Ir2PdGa3 (P4/mmm, tetragonal) was studied in PBEsol, where its density of states within about 0.2 eV of the Fermi level equals 0.255 states/eV per atom, its shear modulus (Hill average) equals 61.40 GPa, its Young's modulus (Hill average) equals 167.7 GPa, its elastic constant C11 equals 357.9 GPa, its elastic constant C12 equals 106.6 GPa and its elastic constant C13 equals 176.3 GPa.
Sr2RuGa (R3m, rhombohedral) (at p = 4.5 GPa) was studied in HSEsol, where its density of states within about 0.2 eV of the Fermi level equals 0.713 states/eV per atom and its mean Fermi velocity equals 4.041 10⁵ m/s.
Within HISS+SOC, WMoRu5Cu (Amm2, orthorhombic) (constrained to the WMoRu5Ag lattice) is found to have a density of states within about 0.2 eV of the Fermi level of 0.490 states/eV per atom.
Within PBEsol, BAl2P3 (Immm, orthorhombic) (remark: doubtful: it relaxed to a cell whose proportions differ from the given one's by over 8%) is found to have a density of states within about 0.2 eV of the Fermi level of 0.319 states/eV per atom.